DFT results

With r²SCAN, we obtain for Ru on Ga2AsP(001) an interface energy of 1.33 J/m².

Calculations on the α-FeSi2/N-terminated diamond(100) interface with r²SCAN yield an interface energy of 2.38 J/m².

With r²SCAN, we obtain for the Ag/GaSb(110) interface an interface energy of 0.64 J/m².

Calculations on the NbO/Ga2AsP(110) interface with r²SCAN yield an interface energy of -0.21 J/m².

With r²SCAN, we obtain for the ReSi/AlGaN2(0001) interface an interface energy of 1.41 J/m².

With r²SCAN, we obtain for the Hf/GaN(10-10) interface an interface energy of -3.07 J/m².

With r²SCAN, we obtain for the Hf5Si3/Si(110) interface, with P segregated at the interface an interface energy of 0.73 J/m².

With r²SCAN, we obtain for the Pt2Si/O-terminated diamond(111) interface an interface energy of -3.79 J/m².

Calculations on the BaGe/3C-SiC(100) interface with r²SCAN yield an interface energy of 1.64 J/m².

Calculations on ScNi2 on H-terminated diamond(111) with r²SCAN yield an interface energy of 0.88 J/m².

With r²SCAN, we obtain for the WC/Ga2AsSb(001) interface an interface energy of 2.57 J/m².

With r²SCAN, we obtain for the MgLa/Ge(111) interface an interface energy of -1.97 J/m².

With r²SCAN, we obtain for the Tl/AlGaSb2(001) interface an interface energy of 0.47 J/m².

With r²SCAN, we obtain for the Ho/6H-SiC(000-1) interface an interface energy of 0.70 J/m².

Calculations on the Zr3Si2/Si(111) interface, with Zn segregated at the interface with r²SCAN yield an interface energy of 0.74 J/m².

With r²SCAN, we obtain for Ru2B3 on diamond(001) an interface energy of 3.77 J/m².